First-principles data

DD-PBE0 on HSE06 geometries run on wurtzite gallium nitride (P6₃mc, No. 186), P_{N}-Mn_{Ga}, charge +1, spin 3/2, about Cs symmetry, nucleus: Ga with 4 N at 1.92 to 1.98 Å, 2.89 Å from the atom with the most spin, mean of 2 alike (remark: the isotropic part lacks core polarization) finished: isotropic hyperfine parameter a(⁶⁹Ga) = 14.8 MHz, b(⁶⁹Ga) (axial hf term, A∥ = a + 2b) = 1.16 MHz